Computed values

Compound, Symmetry, System, Method, Remark, Result, measured
Mg2Zn4S3Se3, Pm, "Cl substituting for Se (site 3 of 3), 1 in 6", r²SCAN, -, calculated largest Eg near the Fermi energy 2.288 eV; calculated occupied-unoccupied gap 0.000 eV, -
GaAl₆As₆Sb, "R3m, rhombohedral", "neutral Sb antisite on the As site (Sb_As) (site 1 of 6), 42-atom supercell", SCAN, -, calculated largest Eg near the Fermi energy 0.693 eV; calculated occupied-unoccupied gap 0.693 eV, -
SnSiGe₂, "Pmc2₁, orthorhombic", "neutral Si antisite on the Ge site (Si_Ge) (site 2 of 2), 32-atom supercell", HSEsol, -, calculated largest Eg near the Fermi energy 0.399 eV; calculated occupied-unoccupied gap 0.399 eV, -
Rb₄AuBr₃, "Cmmm, orthorhombic", "neutral O at an interstitial site (Oᵢ), 32-atom supercell", HLE16, -, calculated largest Eg near the Fermi energy 2.375 eV; calculated occupied-unoccupied gap 2.375 eV, -
sinoite (disilicon dinitride oxide), -, "vanadium at the Si position, 1 of 16 replaced", HSE06, doubtful, calculated largest Eg near the Fermi energy 3.003 eV, -
CaMg₂S₃, "P3̄m1, trigonal", "neutral Ca-site vacancy (V_Ca), 24-atom supercell", HSE06, "doubtful: the moment doesn't fit the electron count, so bands are partly filled on this k-mesh", calculated largest Eg near the Fermi energy 3.765 eV; calculated occupied-unoccupied gap 0.000 eV; cell spin magnetic moment 1.485 μB; maximum spin magnetic moment on a single atom 0.141 μB, -
SrAuSbTe3, P21/m, -, TASK, -, calculated largest Eg near the Fermi energy 0.907 eV; calculated occupied-unoccupied gap 0.907 eV, -
SrSnGeO5, C2/c, "Si substituting for Sn, 1 in 4", r2SCAN+rVV10+SOC, -, calculated largest Eg near the Fermi energy 3.210 eV; calculated occupied-unoccupied gap 3.210 eV, -
wurtzite GaN, P63mc, "Sb substituting for Ga, 1 in 18", HSE06, -, calculated largest Eg near the Fermi energy 1.992 eV; calculated occupied-unoccupied gap 1.992 eV, "undoped GaN (wurtzite, P63mc): band gap = 3.4 eV (at Γ)"
Zn7SeTe6, R3m, "As substituting for Te (site 4 of 6), 1 in 18", PBEsol, -, calculated largest Eg near the Fermi energy 0.605 eV; calculated occupied-unoccupied gap 0.000 eV, -
trigonal GST147, -, -, HLE17, -, calculated largest Eg near the Fermi energy 0.572 eV; calculated occupied-unoccupied gap 0.572 eV, "GeSb4Te7 (amorphous): optical gap = 0.5 eV (film, optical transmission)"
ScGaO₃, "R3, rhombohedral", -, DSH, -, calculated largest Eg near the Fermi energy 7.095 eV; calculated occupied-unoccupied gap 7.095 eV, -
KAuSe, Cmcm, "Mg substituting for Au, 1 in 8", PBEsol, -, calculated largest Eg near the Fermi energy 0.851 eV; calculated occupied-unoccupied gap 0.000 eV, -
Rb₂Mn₃O₄, "P1̄, triclinic", -, r2SCAN+rVV10, not the ground state, calculated largest Eg near the Fermi energy 0.202 eV; calculated occupied-unoccupied gap 0.202 eV, -
Mg₂RhBiO₆, "R3, rhombohedral", -, optB86b-vdW, -, calculated largest Eg near the Fermi energy 0.741 eV; calculated occupied-unoccupied gap 0.000 eV, -
Mg₃InAlO₆, "R3m, rhombohedral", -, HSEsol, -, calculated largest Eg near the Fermi energy 4.182 eV; calculated occupied-unoccupied gap 4.182 eV, -